Simulation summary

NaCl-type ZnS by r²SCAN → net magnetic moment μ 0.00 μ_B/atom
Al3NiZr2 (R-3m) by linear response in PBEsol → electron-phonon coupling parameter λel-ph 0.41
AlAgSeS (Pmm2) by r2SCAN+rVV10 → bulk modulus B0 68 GPa
CuTi5Sb3(10-10) slab (P6_3/mcm) by r²SCAN → E_vac − EF 4.33 eV
Mn2CuO4 (I4_1/amd) by r²SCAN → theoretical density 5.50 g/cc, energy above the convex hull of competing phases 28 meV atom⁻¹, cohesive energy 4.81 eV/atom, D(EF) 0.47 per eV per atom [experimental value: Mn2CuO4 (Fd-3m): density = 5.01 g/cm³]
Ag2BaSiTe4 (I222) by r2SCAN+rVV10 → net magnetic moment μ 0.00 μ_B/atom
roquesite (InCuS2) by r2SCAN+rVV10 → E_rel (α-NaFeO2 type) 147 meV atom⁻¹
Zr2MgO5 (C2/c) by derived from r2SCAN and from diffusion Monte Carlo on cohesion (with LDA's fixed nodes) → cohesive energy density (CED) from diffusion quantum Monte Carlo 0.581 eV/Å³
InRh2Si (Pmmn) by ab initio molecular dynamics (r2SCAN, at a learned potential's melting point) → V_solid at the calculated melting point Tm (ab initio MD) 17.05 A^3/atom
Co3FeGe (Cmcm) by r²SCAN → theoretical density 8.85 g/cc, energy above the convex hull of competing phases 37 meV atom⁻¹, cohesive energy 4.67 eV/atom, D(EF) 0.52 per eV per atom
Zn8Te7S (P-42m) by r2SCAN+rVV10 → average volume per atom 26.9 A^3/atom
xenotime YPO4 (I4_1/amd) by G0W0 from r2SCAN → offset of the lowest direct bandgap above the fundamental bandgap in one-shot GW before excitonic corrections 0.04 eV
V2Lu2O7 (C2/m) by HSE06 → theoretical VBM–CBM gap 1.19 eV
SnTi5 (Cmmm) by PBEsol+DMFT at 600 K with a fixed double counting, paramagnetic → DMFT spectral gap in the paramagnetic state 0.0 eV, m*/m_band (DMFT) 1.33, linear specific-heat coefficient γ (DMFT, per f.u.) 18.8 mJ/(mol K²), largest DMFT instantaneous on-site magnetic moment (z component) 1.73 μ_B, largest persistent on-site moment along one axis in the paramagnetic DMFT solution 0.54 μ_B
Ga4Co2Mn(2 0 1) slab (P4/mmm) by r²SCAN → surface energy γ 1.57 J m⁻²
PdP2(1 0 -1) slab (C2/c) by r²SCAN → surface energy γ 1.29 J m⁻²